According to r2SCAN+rVV10, K<sub>5</sub>AuAs<sub>2</sub> (space group P6<sub>3</sub>/mmc) has a field gradient Vzz (Au) of -56.3 ×10²¹ V/m², a field gradient's asymmetry (Au) of 0.00, a quadrupole coupling size (Au) of 744 MHz and a highest NQR line (Au) of 372 MHz. According to HSE06+SOC, hole carriers in ZnTe (zinc telluride) (space group P6<sub>4</sub>22) has a Seebeck coefficient at 600 K (doping 1e+21 per cm³) of 37 μV/K. At the DFT (r2SCAN) level, the 197Au Mössbauer effect in AgAuSe<sub>2</sub> (space group C2/m) shows a quadrupole splitting (Au) of 2.11 mm/s, a field gradient Vzz (Au) of 19.4 ×10²¹ V/m² and a field gradient's asymmetry (Au) of 0.41. According to DFT (r2SCAN), the 197Au Mössbauer spectrum of Ca6AuZn5 (space group Cmmm) has a quadrupole splitting (Au) of -0.39 mm/s, a field gradient Vzz (Au) of -3.60 ×10²¹ V/m² and a field gradient's asymmetry (Au) of 0.24. At the hybrid DFT (HSE06) level, Ba2PtInO6 (space group Fm-3m) shows a calculated band gap of 0.5 eV. According to r2SCAN shifted to the HSE06 gap, Ca3NbN3 (space group Cmcm) has a direct absorption at 589 nm of 22 per μm. According to hybrid DFT (HSE06), a niobium-for-titanium substitution in anatase titania (space group I4<sub>1</sub>/amd) (remark: further charges may be stable) has a transition level above valence band (+1/0) of 3.67 eV. In experiments on TiO2 (phase not stated), the defect level below the conduction band is 0.05 eV (for Nb, donor, approximate ionization energy). At the r2SCAN with HSE06 band edges level, interstitial barium in BaTi<sub>2</sub>O<sub>5</sub> (barium dititanate) (space group Pnma) (remark: further charges may be stable) shows a transition level above valence band (+2/+1) of 3.87 eV and a transition level below conduction band (+2/+1) of 0.67 eV. At the r2SCAN+rVV10 level, the tetragonal AlInP<sub>2</sub>(112) [zincblende (110)]/cubic SiGe(110) interface, fit 2 (remark: not checked against measurements) shows a conduction offset (film less substrate) of 0.28 eV. According to r2SCAN+U, MnFe<sub>2</sub>Sb<sub>2</sub>(PO<sub>4</sub>)<sub>6</sub> (space group R-3) (temp. 300 K) has a heat capacity weighted anharmonic linewidth percent of frequency of 4.1. According to DFT (r2SCAN), Ba3Sr2Pt (space group Immm) has a nearest neighbours (Ba–Pt) of 3.12 Å and a nearest neighbours (Sr–Sr) of 4.39 Å. At the r2SCAN with HSE06 band edges level, ErPt3 on CdZnTe2(110) (remark: this method failed its lab check; 4f levels left out) shows an electron barrier of 0.70 eV and a hole barrier of 0.77 eV. At the r2SCAN+rVV10 level, CuIn<sub>2</sub>PSe<sub>2</sub> (space group I-4m2) shows a vibrational free energy (200 K) of 1 meV/atom. According to DFT (r2SCAN), MoCoIr<sub>2</sub> (space group Cmcm) has a field gradient's asymmetry (Mo) of 0.39. According to r2SCAN with HSE06 band edges, interstitial N in Ca6GaN5 (space group P63/mcm) (in the growth that favours it most) (remark: further charges may be stable) has a formation energy with Fermi level at valence band top (charge +3) of -0.05 eV, a formation energy with Fermi level at valence band top (charge +2) of 0.03 eV and a formation energy with Fermi level at valence band top (charge +1) of 0.44 eV. According to HSE06+SOC, holes in Zn4B6O12S (space group I-43m) has a Seebeck coefficient at 900 K (doping 1e+18 per cm³) of 901 μV/K, a Seebeck coefficient at 900 K (doping 1e+19 per cm³) of 703 μV/K, a Seebeck coefficient at 900 K (doping 1e+20 per cm³) of 504 μV/K and a Seebeck coefficient at 900 K (doping 1e+21 per cm³) of 307 μV/K. At the DFT (r2SCAN) level, the 193Ir Mössbauer effect in Ni<sub>4</sub>IrPd (space group P4/mmm) shows a quadrupole splitting (Ir) of 0.35 mm/s, a field gradient Vzz (Ir) of 2.25 ×10²¹ V/m² and a field gradient's asymmetry (Ir) of 0.00. According to r2SCAN+SOC, Na<sub>2</sub>FeReO<sub>6</sub> (space group R-3) has an orbital moments (spins along [1 0.86 −0.26], Fe) of 0.019 μB and an orbital moments (spins along [−0.44 1 0.07], Fe) of 0.019 μB. At the DFT (r2SCAN) level, SrNi<sub>2</sub>TeO<sub>6</sub> (space group R3) shows a Curie temperature of 126 K, a mean field temperature of 222 K, a Curie Weiss temperature of -245 K and a magnon bandwidth of 60 meV. According to DFT (r2SCAN), the 193Ir Mössbauer effect in HoIrSi<sub>3</sub> (space group I4mm) has a quadrupole splitting (Ir) of -1.46 mm/s, a field gradient Vzz (Ir) of -9.50 ×10²¹ V/m² and a field gradient's asymmetry (Ir) of 0.00. At the r2SCAN+SOC level, VPd<sub>5</sub>Zn (space group P4/mmm) shows an orbital moments (spins along c, V) of 0.016 μB and an orbital moments (spins along a, V) of 0.017 μB. According to DFT (r2SCAN), the 193Ir Mössbauer spectrum of CaIr2O6 (space group Pnma) has a quadrupole splitting (Ir) of -2.06 mm/s, a field gradient Vzz (Ir) of -13.1 ×10²¹ V/m² and a field gradient's asymmetry (Ir) of 0.38. According to DFT (r2SCAN), LaIrGa<sub>6</sub> (space group P4/mmm) has a field gradient Vzz (Ir) of 6.03 ×10²¹ V/m² and a field gradient's asymmetry (Ir) of 0.00. At the r2SCAN+SOC level, HfCr<sub>3</sub>Ge<sub>2</sub> (space group P6<sub>3</sub>/mmc) shows a magnetic anisotropy constant of 0.60 MJ/m³ and a magnetic anisotropy field of 6.0 T. At the r2SCAN+rVV10 with HSE06 band edges level, the cubic ScNiSb(100)/hexagonal SrAgP(10-10) interface (remark: this method missed its lab check) shows a valence offset (film less substrate) of 0.02 eV. According to r2SCAN+SOC, holes in Ta3AlC2 (space group P63/mmc) (remark: The undoped crystal's own electrons and holes change the coefficient by 10 μV/K or more up to 10²⁰ per cm³ at 300 K, up to 10²¹ at 600 K and up to 10²¹ at 900 K, and the second set's often at heavier doping and lower temperature too. Those values, of which some even have their sign reversed, hang on the overlap, and on giving electrons and holes the same relaxation time. r2SCAN can close a real gap. HSE06 gives these bands no gap) has a Seebeck coefficient at 600 K (doping 1e+20 per cm³) of 2 μV/K. According to DFT (r2SCAN), 1:2 ordered perovskite barium zinc tantalate has an electron polaron mass of 1.9 m_e. According to r2SCAN+SOC, Co<sub>5</sub>Pt (space group Cmmm) has an orbital moments (spins along a, Pt) of 0.099 μB and an orbital moments (spins along c, Pt) of 0.099 μB. At the DFT (r2SCAN) level, the 193Ir Mössbauer spectrum of SrTiIr2Al (space group I-4m2) shows a quadrupole splitting (Ir) of -3.64 mm/s, a field gradient Vzz (Ir) of -20.9 ×10²¹ V/m² and a field gradient's asymmetry (Ir) of 0.90. According to DFT (r2SCAN), MgH<sub>2</sub>Se<sub>2</sub>O<sub>8</sub> (space group P2<sub>1</sub>/c) (temp. 300 K) has a lattice thermal conductivity within one 100 nm grain (a) of 2.2 W/(m K), a lattice thermal conductivity within one 100 nm grain (b) of 2.3 W/(m K) and a lattice thermal conductivity within one 100 nm grain (c) of 1.6 W/(m K). At the DFT (r2SCAN) level, gamma-barium metaphosphate (temp. 300 K) shows a lattice thermal conductivity of 1.4 W/(m K), an isotopically pure lattice thermal conductivity of 1.4 W/(m K), a lattice thermal conductivity in 100 nm grains of 1.2 W/(m K), a lattice thermal diffusivity of 0.71 mm²/s and a heat capacity weighted anharmonic linewidth percent of frequency of 2.3. At the DFT (r2SCAN) level, TiGeO4 (space group P21/c) (at 300 K) shows a frequency below which heat is carried (50%) of 143 cm-1 and a frequency below which heat is carried (90%) of 319 cm-1.